Computed values

With rMS-RPBEl, we obtain for a neutral O vacancy (next to 2 Bi and 1 In) in InBiO4 (P2/c, #13) (24 atoms per supercell, pure elements as reference) (remark: doubtful: it includes the strain energy of another functional's geometry) a ΔEf of 1.46 eV. With SOGGA, we obtain for the (100) surface of Ti6MoCu (I4/mmm) (8.6 Å film) (remark: doubtful: it includes the strain energy of another functional's geometry) a surface energy per unit area of 2.05 J/m². Calculations on a neutral Ga-on-C antisite in Nb4GaC2 (R-3m) (28-atom cell) with PBEsol yield an average DOS within approximately ±0.4 eV of the Fermi level of 0.499 states/eV per atom. With PBEsol, we obtain for the (110) surface of Ba3Ca (P4/mmm) (13.5 Å film) an E_vac − EF of 2.49 eV. Calculations on TaNi (P6_3/mmc, #194) with TM yield an average DOS within approximately ±0.4 eV of the Fermi level of 1.103 states/eV per atom. Calculations on Si at the Sb position (next to 4 Ga) in Ga5AlAs4Sb2 (P3m1, #156) (1 of 8 replaced) with PET-MAD-S 1.6 (machine-learned potential) yield an energy of substitution of 0.51 eV. With HSE06, we obtain for the (010) surface of CsClF2 (Pnnm) (7.6 Å film) a calculated bandgap energy of 5.99 eV. With r2SCAN+rVV10, we obtain for the (100) surface of NiZrGeAs (P4/nmm) (5.6 Å film) a surface energy per unit area of 1.97 J/m². Calculations on P at the Si position in La4SiAs2Se (P2/m, #10) (1 of 4 replaced) with r2SCAN+SOC (remark: doubtful: the average over energy may be far from the value at the Fermi level itself, and can even change the other way) yield an average DOS within approximately ±0.4 eV of the Fermi level of 0.214 states/eV per atom. Calculations on Hf2NbAg (P4/mmm, #123) with PBEsol yield an atomic volume of 19.2 Å³ per atom. Calculations on the (11-20) face of PdAu2 (R-3m, #166) (film thickness 8.5 Å) with BEEF-vdW yield a calculated bandgap energy of 0.00 eV. Calculations on ZrNbSi2As2 (P4mm, #99) with r2SCAN-L yield an average DOS within approximately ±0.4 eV of the Fermi level of 0.281 states/eV per atom. Calculations on Ta2Rh (I4/mcm, #140) with optB88-vdW yield an average DOS within approximately ±0.2 eV of the Fermi level of 0.746 states/eV per atom. Calculations on the (110) face of WRhPt (I4mm, #107) (film thickness 7.8 Å) with LDA yield a calculated bandgap energy of 0.00 eV. Calculations on the (001) face of EuGa (C2/m, #12) (film thickness 5.2 Å) with r2SCAN yield an E_vac − EF of 2.64 eV. With r2SCAN-L, we obtain for C substituting for B in Y2Ir4RhB4 (Fmmm) (8.33% C) (remark: doubtful: the average over energy may be far from the value at the Fermi level itself, and can even change the other way) an average DOS within approximately ±0.4 eV of the Fermi level of 0.295 states/eV per atom. With r2SCAN+D3(BJ), we obtain for AgCuAl4 (P3m1, #156) an average DOS within approximately ±0.4 eV of the Fermi level of 0.298 states/eV per atom. With r2SCAN+D3(BJ), we obtain for a 2D form of LaHCl2 (R3m, #160) (2-layer stack) a VBM depth below vacuum of 7.91 eV. Calculations on the (10-10) surface of V2W (P-3m1) (14.7 Å film) with v2-sregTM yield an E_vac − EF of 4.03 eV. Calculations on Bi at the Cd position in CdIn2O4 (I4_1/amd, #141) (1 of 4 replaced) with PET-OMat-S (machine-learned potential) yield an energy of substitution of 0.79 eV. With PBEsol, we obtain for Pd3Pt9Al4 (Amm2, #38) a mean Pd–neighbor distance (12 nearest neighbors) of 2.738 Å. With N12, we obtain for Hg at the In position in delafossite AgInO2 (R-3m, #166) (1 of 7 replaced) (remark: doubtful) a net magnetic moment of the simulation cell (spin only) of 1 μB. Calculations on SrMnZrN3 (P2_1/m, #11) with PBEsol yield a polycrystalline longitudinal elastic wave velocity vl of 5.987 km s⁻¹, a speed of sound (shear waves, polycrystal) of 3.479 km s⁻¹ and a Debye temperature (elastic) of 472.7 K. With HSE06, we obtain for the (11-20) face of ZnBi2O6 (P-31m, #162) (film thickness 10.9 Å) an EA of 6.87 eV.